First-principles data

As2 In1 K3 [Ibam, orthorhombic] by r²SCAN+rVV10 -> minimum indium–arsenic bond distance d$_{min}$ 2.72 Å, minimum potassium–arsenic bond distance d$_{min}$ 3.29 Å
Ba3 O9 Os1 Y2 [P$\bar{3}$m1, trigonal] by r2SCAN meta-GGA -> minimum osmium–oxygen bond distance d$_{min}$ 1.92 Å, minimum yttrium–oxygen bond distance d$_{min}$ 2.15 Å, minimum barium–oxygen bond distance d$_{min}$ 2.90 Å
Ga2SiF6 [Pnnm] by r2SCAN meta-GGA -> minimum silicon–fluorine bond distance d$_{min}$ 1.70 Å, minimum gallium–fluorine bond distance d$_{min}$ 2.28 Å
Co1 Sc1 Si2 [Immm, orthorhombic] by r2SCAN meta-GGA -> minimum cobalt–silicon bond distance d$_{min}$ 2.22 Å, minimum scandium–silicon bond distance d$_{min}$ 2.72 Å, minimum scandium–cobalt bond distance d$_{min}$ 2.89 Å